First-principles data

Calculations on L12 YPd3 in Pm-3m (r2SCAN structure) with r2SCAN + SOC + Boltzmann transport with a constant mean free path (remark: not checked against measurements) yield a [ρ(B) − ρ(0)]/ρ(0) (orbital, B ⊥ J, mean of three axes, Bλ = 100 T nm) of 0.24 %, a [ρ(B) − ρ(0)]/ρ(0) (orbital, B ⊥ J, mean of three axes, Bλ = 1000 T nm) of 15 %, an ordinary (orbital) longitudinal magnetoresistance averaged over three axes at a field–mean-free-path product of 100 T nm of 0.18 % and an ordinary (orbital) longitudinal magnetoresistance averaged over three axes at a field–mean-free-path product of 1000 T nm of 10 %. Calculations on LuCu2 in Imma, No. 74 (r2SCAN-optimized geometry with lattice parameters a < b < c) with PBEsol + Boltzmann transport with a constant mean free path (remark: not checked against measurements) yield a [ρ(B) − ρ(0)]/ρ(0) (orbital, B ⊥ J, mean of three axes, Bλ = 100 T nm) of 3.0 %, a [ρ(B) − ρ(0)]/ρ(0) (orbital, B ⊥ J, mean of three axes, Bλ = 1000 T nm) of 64 %, an ordinary (orbital) longitudinal magnetoresistance averaged over three axes at a field–mean-free-path product of 100 T nm of 1.2 % and an ordinary (orbital) longitudinal magnetoresistance averaged over three axes at a field–mean-free-path product of 1000 T nm of 20 %. Calculations on BaPd4B in Pnma, No. 62 (r2SCAN-optimized geometry with lattice parameters b < a < c) with LAK + Boltzmann transport with a constant mean free path (remark: not checked against measurements) yield a [ρ(B) − ρ(0)]/ρ(0) (orbital, B ⊥ J, mean of three axes, Bλ = 100 T nm) of 4.4 %, a [ρ(B) − ρ(0)]/ρ(0) (orbital, B ⊥ J, mean of three axes, Bλ = 1000 T nm) of 110 %, an ordinary (orbital) longitudinal magnetoresistance averaged over three axes at a field–mean-free-path product of 100 T nm of 2.5 % and an ordinary (orbital) longitudinal magnetoresistance averaged over three axes at a field–mean-free-path product of 1000 T nm of 38 %. With r2SCAN + Boltzmann transport with a constant mean free path, we obtain for Sc5Rh2In4 in Pbam, No. 55 (r2SCAN cell and atomic positions, with b > a > c) (remark: not checked against measurements) a [ρ(B) − ρ(0)]/ρ(0) (orbital, B ⊥ J, mean of three axes, Bλ = 100 T nm) of 2.6 %, a [ρ(B) − ρ(0)]/ρ(0) (orbital, B ⊥ J, mean of three axes, Bλ = 1000 T nm) of 48 %, an ordinary (orbital) longitudinal magnetoresistance averaged over three axes at a field–mean-free-path product of 100 T nm of 1.2 % and an ordinary (orbital) longitudinal magnetoresistance averaged over three axes at a field–mean-free-path product of 1000 T nm of 17 %. Calculations on beta-LiPb in Pm-3m, No. 221 (r2SCAN-optimized geometry) with PBEsol + Boltzmann transport with a constant mean free path (remark: not checked against measurements; the lattice has imaginary phonons at 295 K in one or more functionals) yield a [ρ(B) − ρ(0)]/ρ(0) (orbital, B ⊥ J, mean of three axes, Bλ = 100 T nm) of 1.9 %, a [ρ(B) − ρ(0)]/ρ(0) (orbital, B ⊥ J, mean of three axes, Bλ = 1000 T nm) of 35 %, an ordinary (orbital) longitudinal magnetoresistance averaged over three axes at a field–mean-free-path product of 100 T nm of 0.59 % and an ordinary (orbital) longitudinal magnetoresistance averaged over three axes at a field–mean-free-path product of 1000 T nm of 10 %. With PBEsol + Boltzmann transport with a constant mean free path, we obtain for TiIr in P4/mmm, No. 123 (r2SCAN-optimized geometry) (remark: not checked against measurements; the lattice has imaginary phonons at 295 K in one or more functionals) a [ρ(B) − ρ(0)]/ρ(0) (orbital, B ⊥ J, mean of three axes, Bλ = 100 T nm) of 0.51 %, a [ρ(B) − ρ(0)]/ρ(0) (orbital, B ⊥ J, mean of three axes, Bλ = 1000 T nm) of 19 %, an ordinary (orbital) longitudinal magnetoresistance averaged over three axes at a field–mean-free-path product of 100 T nm of 0.17 % and an ordinary (orbital) longitudinal magnetoresistance averaged over three axes at a field–mean-free-path product of 1000 T nm of 4.4 %. With r2SCAN + SOC + Boltzmann transport with a constant mean free path, we obtain for shandite-type Rh3Pb2S2 (r2SCAN-optimized geometry) (remark: not checked against measurements) a [ρ(B) − ρ(0)]/ρ(0) (orbital, B ⊥ J, mean of three axes, Bλ = 100 T nm) of 1.6 %, a [ρ(B) − ρ(0)]/ρ(0) (orbital, B ⊥ J, mean of three axes, Bλ = 1000 T nm) of 44 %, an ordinary (orbital) longitudinal magnetoresistance averaged over three axes at a field–mean-free-path product of 100 T nm of 1.0 % and an ordinary (orbital) longitudinal magnetoresistance averaged over three axes at a field–mean-free-path product of 1000 T nm of 26 %. Calculations on L12 TaIr3 in Pm-3m (r2SCAN structure) with r2SCAN + SOC + Boltzmann transport with a constant mean free path (remark: not checked against measurements) yield a [ρ(B) − ρ(0)]/ρ(0) (orbital, B ⊥ J, mean of three axes, Bλ = 100 T nm) of 0.36 %, a [ρ(B) − ρ(0)]/ρ(0) (orbital, B ⊥ J, mean of three axes, Bλ = 1000 T nm) of 22 %, an ordinary (orbital) longitudinal magnetoresistance averaged over three axes at a field–mean-free-path product of 100 T nm of 0.027 % and an ordinary (orbital) longitudinal magnetoresistance averaged over three axes at a field–mean-free-path product of 1000 T nm of 0.67 %. Calculations on NaBa2O in Cmme, No. 67 (r2SCAN-relaxed structure, a < c < b) with LAK + Boltzmann transport with a constant mean free path (remark: not checked against measurements; without dispersion, so weakly bound layers or chains may lie too far apart) yield a [ρ(B) − ρ(0)]/ρ(0) (orbital, B ⊥ J, mean of three axes, Bλ = 100 T nm) of 1.9 %, a [ρ(B) − ρ(0)]/ρ(0) (orbital, B ⊥ J, mean of three axes, Bλ = 1000 T nm) of 48 %, an ordinary (orbital) longitudinal magnetoresistance averaged over three axes at a field–mean-free-path product of 100 T nm of 0.83 % and an ordinary (orbital) longitudinal magnetoresistance averaged over three axes at a field–mean-free-path product of 1000 T nm of 18 %. Calculations on Ba2N (dibarium nitride) in R-3m, No. 166 (r2SCAN-optimized geometry) with PBEsol + Boltzmann transport with a constant mean free path (remark: not checked against measurements; without dispersion, so weakly bound layers or chains may lie too far apart) yield a [ρ(B) − ρ(0)]/ρ(0) (orbital, B ⊥ J, mean of three axes, Bλ = 100 T nm) of 0.56 %, a [ρ(B) − ρ(0)]/ρ(0) (orbital, B ⊥ J, mean of three axes, Bλ = 1000 T nm) of 27 %, an ordinary (orbital) longitudinal magnetoresistance averaged over three axes at a field–mean-free-path product of 100 T nm of 0.55 % and an ordinary (orbital) longitudinal magnetoresistance averaged over three axes at a field–mean-free-path product of 1000 T nm of 21 %. With HSE06 + Boltzmann transport with a constant mean free path, we obtain for Y5Si3C in P63/mcm (r2SCAN structure) (remark: not checked against measurements) a [ρ(B) − ρ(0)]/ρ(0) (orbital, B ⊥ J, mean of three axes, Bλ = 100 T nm) of 2.8 %, a [ρ(B) − ρ(0)]/ρ(0) (orbital, B ⊥ J, mean of three axes, Bλ = 1000 T nm) of 72 %, an ordinary (orbital) longitudinal magnetoresistance averaged over three axes at a field–mean-free-path product of 100 T nm of 1.5 % and an ordinary (orbital) longitudinal magnetoresistance averaged over three axes at a field–mean-free-path product of 1000 T nm of 26 %. With PBEsol + Boltzmann transport with a constant mean free path, we obtain for C36 NbZn2 in P63/mmc (r2SCAN structure) (remark: not checked against measurements) a [ρ(B) − ρ(0)]/ρ(0) (orbital, B ⊥ J, mean of three axes, Bλ = 100 T nm) of 2.5 %, a [ρ(B) − ρ(0)]/ρ(0) (orbital, B ⊥ J, mean of three axes, Bλ = 1000 T nm) of 76 %, an ordinary (orbital) longitudinal magnetoresistance averaged over three axes at a field–mean-free-path product of 100 T nm of 0.53 % and an ordinary (orbital) longitudinal magnetoresistance averaged over three axes at a field–mean-free-path product of 1000 T nm of 7.4 %.